DFT results

We ran r2SCAN+rVV10 on tetragonal MgSiSb₂ (I-42d) and found that its density is 4.11 g/cm³, its energy above competing phases is 111 meV/atom and its cohesive energy is 3.15 eV/atom.

We ran r2SCAN+rVV10 on orthorhombic cesium calcium hydride (Cs₃CaH₅) (Immm) and found that its density is 3.32 g/cm³, its energy above competing phases is 17 meV/atom and its cohesive energy is 2.22 eV/atom.

When Sc8ThGe2S8 (P2/m) is calculated with r²SCAN, the density is 4.28 g/cm³, the cohesive energy is 5.56 eV/atom and the states at Fermi level is 0.325 per eV per atom.

When monoclinic SbP₂ (P2/m) is calculated with r2SCAN+rVV10, the density is 4.22 g/cm³, the energy above competing phases is 82 meV/atom, the cohesive energy is 3.21 eV/atom and the states at Fermi level is 0.06 per eV per atom.

We ran r²SCAN on rhombohedral Mg₃Sc₂Al₈Te₈S₁₀ (R-3m) and found that its density is 3.45 g/cm³, its energy above competing phases is 30 meV/atom and its cohesive energy is 4.06 eV/atom.

When rhombohedral cadmium indium selenide (Cd₂In₂Se₅) (R3m) (treated as non-magnetic) is calculated with r2SCAN+rVV10, the density is 5.67 g/cm³ and the cohesive energy is 3.06 eV/atom.

We ran r2SCAN+U+rVV10 on tetragonal copper metagermanate (P4₂/nmc) and found that its density is 5.45 g/cm³ and its energy above competing phases is 67 meV/atom. As measured, CuGeO3 (Pmma) has a density of 5.11 g/cm³.

When orthorhombic calcium terbium aluminum telluride (CaTbAlTe₄) (Pnma) is calculated with r2SCAN+rVV10, the density is 5.00 g/cm³ and the energy above competing phases is 7 meV/atom.

We ran r2SCAN+D4 on triclinic GaGe₁₁F₂₄ (P1) and found that its density is 3.84 g/cm³ and its energy above competing phases is 63 meV/atom.

When orthorhombic barium tetraborate (Pmn2₁) is calculated with r²SCAN, the density is 4.56 g/cm³, the energy above competing phases is -13 meV/atom and the cohesive energy is 6.70 eV/atom. When BaB4O7 (monoclinic, P21/c) is measured, the density is 3.57 g/cm³ (single crystal).

We ran r2SCAN+rVV10 on 2H-vanadium(IV) selenide and found that its density is 5.61 g/cm³, its energy above competing phases is 6 meV/atom and its cohesive energy is 4.30 eV/atom.

When B-ditantalum pentoxide (C2/c) is calculated with r2SCAN+rVV10, the density is 8.87 g/cm³, the energy above competing phases is -132 meV/atom and the cohesive energy is 7.55 eV/atom. When Ta2O5 (phase not stated) is measured, the cohesive energy is 7.16 eV per atom (atomization enthalpy at 298 K, from measured heats, thermochemical cycle). When Ta2O5 (α (tetragonal)) is measured, the density is 8.37 g/cm³ (296 K).